Computed values

F⁻-induced Si–C bond scission in SiF3–CH3 (low-k SiCOH cluster model) in aqueous solution, 1 M etchant, no further explicit water, associative path
functional: ωB97M-V/SMD//B3LYP-D4
remark: this method missed its lab check; rough, as its top isn't a saddle; B3LYP-D4 and ωB97M-V disagree, so the saddle may be misplaced; with so few waters the barrier may be far off
implicit solvation contribution to the free energy barrier at 25 °C: -22.6 kJ/mol
−TΔS‡ at 25 °C: -10.1 kJ/mol